## the reaction Si2H6* → 2 SiH3* on Mo(110) precovered with 5.3 Cl per nm², 1.12 nm² cell
r2SCAN+rVV10//rev-vdW-DF2 results
remark: the same calculation in rev-vdW-DF2 missed its lab check on clean surfaces' barriers; an adsorbate has partly split; it may split as it lands; the layer rearranges into a higher form than its reference, and a lower one may exist
activation energy (Ea) relative to the adsorbed reactant state: 0.53 eV

## Ir(CH2CHCH)* → Ir* + CH2CHCH* step on aluminum/iridium-terminated IrAl(110)
rev-vdW-DF2 results
remark: this method missed its lab check
activation energy (Ea) relative to the adsorbed reactant state: 1.24 eV

## SiClF3* → SiF3* + Cl* on the Si-terminated CoSi2(111) surface
rev-vdW-DF2 results
remark: this method missed its lab check
activation energy (Ea) relative to the adsorbed reactant state: 0.96 eV
transition-state energy relative to the gas-phase reactant: 0.70 eV

## CHNH* ⟶ HCN* + H* at the Ni-terminated (100) facet of δ-phase Ni2Si (lattice constants b < a < c)
rev-vdW-DF2 results
remark: this method missed its lab check
activation energy (Ea) relative to the adsorbed reactant state: 1.42 eV

## PH3* → PH2* + H* step on the Si-terminated PtSi(011) slab (axes b < a < c)
RPBE//rev-vdW-DF2 results
activation energy (Ea) relative to the adsorbed reactant state: 0.34 eV
transition-state energy relative to the gas-phase reactant: 0.02 eV

## elementary step *Al(C2H5)(acac) → *Al(C2H5) + *acac on the Al/Co termination of CoAl(110), acac: acetylacetonate
RPBE//rev-vdW-DF2 results
remark: the program warned about an electronic state; the saddle has no imaginary mode on a rigid slab; DFT didn't follow the whole path
activation energy (Ea) relative to the adsorbed reactant state: 0.86 eV

## SiH3* → SiH2* + H* step on the Si-terminated IrSi(011) slab (axes b < a < c)
r2SCAN+rVV10//rev-vdW-DF2 results
remark: the same calculation in rev-vdW-DF2 missed its lab check; the saddle is mainly another motion than the bond's breaking; further bonds break past the saddle
activation energy (Ea) relative to the adsorbed reactant state: 0.54 eV

## the reaction CCHCO* → CHC* + CO* on Ir(111)
RPBE//rev-vdW-DF2 results
activation energy (Ea) relative to the adsorbed reactant state: 0.69 eV

## surface step RuCl2(CO)3(ads) → RuCl(CO)3(ads) + Cl(ads) on CsCl-structured RuSi(110) with mixed Ru/Si termination
rev-vdW-DF2 results
remark: this method missed its lab check
activation energy (Ea) relative to the adsorbed reactant state: 0.28 eV
transition-state energy relative to the gas-phase reactant: -2.88 eV

## CCCHCHCHCHCHO* → CHCHCHCHCHCC* + O* on Cu(111)
r2SCAN+rVV10//rev-vdW-DF2 results
remark: the same calculation in rev-vdW-DF2 missed its lab check
activation energy (Ea) relative to the adsorbed reactant state: 2.07 eV

## surface reaction cyclo[CH2CH2CH2CH2CH](ads) → cyclo[CH2CH2CH2CHCH](ads) + H(ads) on ScSi(010) with Sc/Si termination (cell with c < a < b)
r2SCAN+rVV10//rev-vdW-DF2 results
remark: the same calculation in rev-vdW-DF2 missed its lab check; the program warned about an electronic state
activation energy (Ea) relative to the adsorbed reactant state: 0.81 eV

## the reaction CH3NH2* → CH2NH2* + H* on Hf/N-terminated HfN(100)
rev-vdW-DF2 results
remark: this method missed its lab check; the program warned about an electronic state
activation energy (Ea) relative to the adsorbed reactant state: 1.42 eV
transition-state energy relative to the gas-phase reactant: 0.21 eV

## bond cleavage in Ta(NH3)Br2* yielding Ta(NH2)Br2* + H* on ε-TaN(10-11) terminated by N atoms
RPBE//rev-vdW-DF2 results
activation energy (Ea) relative to the adsorbed reactant state: 0.99 eV

## the reaction CH2CH* → CH2C* + H* on Ru(10-11)
rev-vdW-DF2 results
remark: this method missed its lab check
activation energy (Ea) relative to the adsorbed reactant state: 0.16 eV

## reaction CH2NH* → CH2* + NH* on Si/Ti-terminated C54-TiSi2(131) (axes a < b < c)
optB88-vdW//rev-vdW-DF2 results
remark: the same calculation in rev-vdW-DF2 missed its lab check
activation energy (Ea) relative to the adsorbed reactant state: 1.09 eV
transition-state energy relative to the gas-phase reactant: -1.15 eV

## elementary step H2O* → OH* + H* on Cl-covered Rh(111) with 7.0 preadsorbed Cl atoms per nm², slab area 1.01 × 10⁻¹⁴ cm² per cell
r2SCAN+rVV10//rev-vdW-DF2 results
remark: the same calculation in rev-vdW-DF2 missed its lab check on clean surfaces' barriers; the slab's lower magnetic state isn't used
activation energy (Ea) relative to the adsorbed reactant state: 1.60 eV
reverse activation barrier from the separately adsorbed products: 0.60 eV
transition-state energy relative to the gas-phase reactant: 0.85 eV
ETS(covered) − ETS(clean), both relative to the gas phase: 0.53 eV

## reaction CH4* → CH3* + H* on Al/Ni-terminated NiAl(110) precovered with 8.5 CH3 per nm², slab area 0.94 × 10⁻¹⁴ cm² per cell
optB88-vdW//rev-vdW-DF2 results
remark: the same calculation in rev-vdW-DF2 missed its lab check on clean surfaces' barriers; the barrier may be too high, as the path starts above the reactants' lowest state
activation energy (Ea) relative to the adsorbed reactant state: 2.43 eV
reverse activation barrier from the separately adsorbed products: 0.82 eV
transition-state energy relative to the gas-phase reactant: 2.25 eV
ETS(covered) − ETS(clean), both relative to the gas phase: 0.93 eV

## SiF2N(CH3)2* decomposition to N(CH3)2* + SiF2* on an Si-terminated MnP-type RhSi(011) slab with axes labelled so that b < a < c
rev-vdW-DF2 results
remark: this method missed its lab check
activation energy (Ea) relative to the adsorbed reactant state: 0.51 eV

## Al(CH3)BrCl* → Al(CH3)Br* + Cl* on the Al-terminated Al3Ti(110) surface
rev-vdW-DF2 results
remark: this method missed its lab check
activation energy (Ea) relative to the adsorbed reactant state: 0.22 eV
transition-state energy relative to the gas-phase reactant: -1.60 eV

## reaction RuO4* → RuO3* + O* on Al-terminated RuAl(100) precovered with 4.7 C2H5 per nm², slab area 1.07 × 10⁻¹⁴ cm² per cell
rev-vdW-DF2 results
remark: this method missed its lab check on clean surfaces' barriers; the layer rearranges into a higher form than its reference, and a lower one may exist; only an estimate, as no saddle converged
activation energy (Ea) relative to the adsorbed reactant state: 0.20 eV
transition-state energy relative to the gas-phase reactant: -6.01 eV
ETS(covered) − ETS(clean), both relative to the gas phase: 1.12 eV

## surface reaction SiH3CH3(a) → SiH2CH3(a) + H(a) on the Si termination of TiSi(210) (unit cell axes b < c < a)
rev-vdW-DF2 results
remark: this method missed its lab check
activation energy (Ea) relative to the adsorbed reactant state: 0.26 eV
transition-state energy relative to the gas-phase reactant: -0.91 eV

## reaction Mo(cyclo[CCHCHCHCHCH])* → Mo* + cyclo[CCHCHCHCHCH]* on Si-terminated hexagonal MoSi2(10-11)
r2SCAN+rVV10//rev-vdW-DF2 results
remark: the same calculation in rev-vdW-DF2 missed its lab check; the saddle has no imaginary mode on a rigid slab
activation energy (Ea) relative to the adsorbed reactant state: 1.96 eV

## formation of MoN(CO)* and CO* from MoN(CO)2* on the Mo/N-terminated (001) facet of β-phase Mo2N
r2SCAN+rVV10//rev-vdW-DF2 results
remark: the same calculation in rev-vdW-DF2 missed its lab check; the barrier may be far too high, as the path may not begin at the reactant's lowest pose; the saddle is mainly another motion than the bond's breaking
activation energy (Ea) relative to the adsorbed reactant state: 0.74 eV

## decomposition of adsorbed BHN(C(CH3)(NCH3))(CH3) to adsorbed N,N'-dimethylacetamidinate and adsorbed BH over Ni(111), Me-amd: N,N'-dimethylacetamidinate
optB88-vdW//rev-vdW-DF2 results
remark: the same calculation in rev-vdW-DF2 missed its lab check
activation energy (Ea) relative to the adsorbed reactant state: 0.83 eV

## reaction CCCC* → 2 C2* on Al-terminated γ-TiAl(110)
r2SCAN+rVV10//rev-vdW-DF2 results
remark: the same calculation in rev-vdW-DF2 missed its lab check; the slab's lower magnetic state isn't used
activation energy (Ea) relative to the adsorbed reactant state: 0.84 eV

## the reaction HCHO* → HCO* + H* on Al/Sc-terminated Al3Sc(111)
optB88-vdW//rev-vdW-DF2 results
remark: the same calculation in rev-vdW-DF2 missed its lab check
activation energy (Ea) relative to the adsorbed reactant state: 0.94 eV
transition-state energy relative to the gas-phase reactant: -1.30 eV

## elementary step CH4* + * → CH3* + H* on θ-CuAl2(001) with Al termination
r2SCAN+rVV10//rev-vdW-DF2 results
remark: the same calculation in rev-vdW-DF2 missed its lab check
activation energy (Ea) relative to the adsorbed reactant state: 1.39 eV
transition-state energy relative to the gas-phase reactant: 1.27 eV

## surface reaction CHNH2(a) → CHNH(a) + H(a) on the Si termination of HfSi(210) (unit cell axes b < c < a)
RPBE//rev-vdW-DF2 results
activation energy (Ea) relative to the adsorbed reactant state: 1.45 eV

## the reaction WI* → W* + I* on Si-terminated tetragonal WSi2(112)
rev-vdW-DF2 results
remark: this method missed its lab check
activation energy (Ea) relative to the adsorbed reactant state: 1.55 eV

## elementary step CNH* → NH* + C* on TiN(100) with mixed N/Ti termination
rev-vdW-DF2 results
remark: this method missed its lab check
activation energy (Ea) relative to the adsorbed reactant state: 1.56 eV

## bond-scission step CH3C(O)2CHC(CH3)O(a) → acac(a) + O(a) on the Co(0001) slab, acac: acetylacetonate
RPBE//rev-vdW-DF2 results
activation energy (Ea) relative to the adsorbed reactant state: 0.11 eV

## HCO* → CO* + H* on the Si-terminated TaSi2(10-12) surface
optB88-vdW//rev-vdW-DF2 results
remark: the same calculation in rev-vdW-DF2 missed its lab check; the surface itself rearranges
activation energy (Ea) relative to the adsorbed reactant state: 0.86 eV